MgCd2Te3 (Cmc21) by CAM-B3LYP → computed band gap 4.58 eV
ordered In₀.₅Ga₀.₅Sb (Cm) by rev-vdW-DF2 → computed band gap 0.00 eV; vs measured: In0.5Ga0.5Sb (alloy, F-43m): band gap 0.34 eV
ordered Ge₀.₁₂₅Si₀.₈₇₅ (Pmm2) by B1WC → computed band gap 1.17 eV
YCu₂Ag₂Zn₂ (Imm2) by HSE06 → computed band gap 0.00 eV